Simulation summary

compound & space group & case & theory & result \\
\hline
TaHf$_{3}$Si$_{3}$Ge & Pm, no. 6 & same cell size and shape as TaTi$_{3}$Si$_{3}$Ge & vdW-DF-cx & mean density of states in a window of roughly ±0.2 eV centred on E$_{F}$ 0.449 states/eV per atom \\
CoNiSi & F-43m, no. 216 & - & LDA & mean density of states in a window of roughly ±0.2 eV centred on E$_{F}$ 1.338 states/eV per atom; mean magnitude of the group velocity on the Fermi surface 2.357 10⁵ m/s; spin polarization around the Fermi energy -39.99 %; maximum local spin moment 0.499 Bohr magnetons \\
LiAg3 & I4/mmm & +1% biaxial strain in the (001) plane & revPBE+D3(BJ) & mean density of states in a window of roughly ±0.2 eV centred on E$_{F}$ 0.290 states/eV per atom; mean magnitude of the group velocity on the Fermi surface 10.87 10⁵ m/s \\
Cu2Bi & P63/mmc & at 6 GPa & LDA & mean density of states in a window of roughly ±0.2 eV centred on E$_{F}$ 0.372 states/eV per atom \\